Simulation summary

MACE-MPA-0 (machine-learned potential) gives Ir2Ni [P-3m1] (remark: without LO-TO splitting) a highest zone-center phonon frequency of 222 cm⁻¹. PBEsol predicts that Ba2GaAl [R3m] (remark: without LO-TO splitting) has a highest zone-center phonon frequency of 297 cm⁻¹. PBEsol gives tetragonal ZnFe2MnN [P4/mmm, no. 123] (remark: without LO-TO splitting) a highest zone-center phonon frequency of 593 cm⁻¹. PBEsol predicts that Pt4Ta3Nb [I4/mmm] (remark: without LO-TO splitting) has a highest zone-center phonon frequency of 235 cm⁻¹. PET-OMAD-S (machine-learned potential) predicts that cubic W2AlTa [Fm-3m, no. 225] (remark: without LO-TO splitting) has a highest zone-center phonon frequency of 311 cm⁻¹. PET-OMAD-S (machine-learned potential) predicts that tetragonal Al2CuV [P4/mmm, no. 123] (remark: without LO-TO splitting) has a highest zone-center phonon frequency of 375 cm⁻¹. PBEsol predicts that trigonal Pt2CoSi6 [P-3m1, no. 164] (remark: without LO-TO splitting) has a highest zone-center phonon frequency of 398 cm⁻¹. MACE-MPA-0 (machine-learned potential) gives La3YAs4 [Cmmm] (remark: without LO-TO splitting) a highest zone-center phonon frequency of 172 cm⁻¹.